DFT results

formula  functional  distance to the closest W atom at the energetically most favorable site [Å]  vertical adatom height in the most favourable adsorption site, referenced to the clean surface's outermost atom [Å]  net atomic charge from Bader analysis at the most stable site [e]  absolute value of the Hirshfeld-projected spin moment on the adatom, most stable site [Bohr magnetons]
Cu adatom on W(110)  r2SCAN+rVV10  2.49  1.88  -0.23  0.00